wurtzite SiC, started as wurtzite by r2SCAN => formation energy -0.36 eV per atom [experimental value: SiC (β, cubic, F-43m): formation enthalpy = -65.3 kJ/mol (298 K)]
Mn3Ni9Ga4 [P4/mmm] by PBE => formation energy -0.28 eV per atom
Ta2Mo2TiC5 [I4/mmm] by LAK (remark: doubtful: it includes the strain energy of another functional's geometry) => formation energy -0.41 eV per atom
NaAsF6 [R-3] by PBEsol => formation energy -2.36 eV per atom
Li2CdSnPb2 [R3m] by PBEsol => formation energy -0.16 eV per atom
ordered Ta0.5Nb0.5P [Pmm2] by PBEsol => formation energy -1.05 eV per atom
Cd3CuO4 [C2/m] by PBE+D3(BJ) (remark: doubtful: it includes the strain energy of another functional's geometry) => formation energy -0.84 eV per atom
Pt2PdNiSi4 [Pm] by LDA (remark: doubtful: it includes the strain energy of another functional's geometry) => formation energy -0.64 eV per atom
RbSrInP2 [P-4m2] by PBE => formation energy -0.53 eV per atom
ordered MgGa0.5Al1.5O4 [Cm] by PBEsol => formation energy -2.71 eV per atom
MnRu3 [P4/mmm] by PBEsol (remark: doubtful) => formation energy 0.10 eV per atom
Sr2OCl2 [Cmmm] by WC => formation energy -2.78 eV per atom
V8NiAg2Cu [P4/mmm] by PBE => formation energy 0.10 eV per atom
PbZnSeTe [R3m] by PBEsol => formation energy -0.27 eV per atom
ordered Hf0.25Zr0.75Si [Pm] by LAK (remark: doubtful: it includes the strain energy of another functional's geometry) => formation energy -0.86 eV per atom
NaInW2O8 [P2] by WC (remark: doubtful: it includes the strain energy of another functional's geometry) => formation energy -2.09 eV per atom
ordered LiTa0.5Nb0.5O3 [C2] by PBEsol (remark: doubtful: it includes the strain energy of another functional's geometry) => formation energy -2.66 eV per atom
cubic CsPbCl3 by LDA => formation energy -1.66 eV per atom
Hf2Ti2N3 [R3m] by PET-OMat-S (machine-learned potential) => formation energy -1.48 eV per atom
BaAl2ZrS6 [I-42m] by SevenNet-l3i5 (machine-learned potential) => formation energy -1.17 eV per atom
ordered GaP0.375As0.25Sb0.375 [Pm] by SCAN (remark: doubtful: it includes the strain energy of another functional's geometry) => formation energy -0.27 eV per atom
In2NP [P3m1] by PBE => formation energy 0.10 eV per atom
ordered Hf0.5Zr0.5O2 [P2_1/c] by PBE (remark: doubtful: it includes the strain energy of another functional's geometry) => formation energy -3.49 eV per atom
Au2C [P4_2/mnm] by PET-MAD-S 1.6 (machine-learned potential) => formation energy 1.36 eV per atom
ordered ZrS0.75Se1.25 [P3m1] by rev-vdW-DF2 => formation energy -1.50 eV per atom
ZrGeO4 [P2/c] by PBE => formation energy -2.43 eV per atom
GaAl2As2Sb [P3m1] by PBE => formation energy -0.30 eV per atom
WTi2SnS8 [C2/m] by PBE => formation energy -0.83 eV per atom
NaLiNbO2 [P3m1] by MACE-MPA-0 (machine-learned potential) => formation energy -1.75 eV per atom
Ga4Al2P3Sb3 [Pmm2] by MACE-MPA-0+D3(BJ) (machine-learned potential) => formation energy -0.23 eV per atom
CdNiS2 [Fd-3m] by r2SCAN => formation energy -0.40 eV per atom
Pt2Ge [Pnma] by r2SCAN (remark: doubtful: it includes the strain energy of another functional's geometry) => formation energy -0.35 eV per atom